Computed values

HSE06 hybrid DFT run on hexagonal La2O3 (P-3m1), C on O's site, charge 0, spin 1, on the O site with 6 La at a mean 2.73 Å, about C2h symmetry, nucleus: O with 4 La at 2.37 to 2.43 Å, 3.14 Å from the atom with the most spin, mean of 4 alike finished: net p spin on the atom (in its PAW sphere) = 0.015 electrons
HSE06 hybrid DFT run on m-hafnium oxide, pair made of a substitutional S impurity at the O site and a substitutional Si impurity at the Hf site, charge -1, spin 1/2, on the O site with 4 Hf at a mean 2.20 Å, about C1 symmetry, nucleus: O with 3 Hf at 2.08 to 2.15 Å, 2.72 Å from the atom with the most spin (remark: this charge is never the stable one) finished: net p spin on the atom (in its PAW sphere) = 0.013 electrons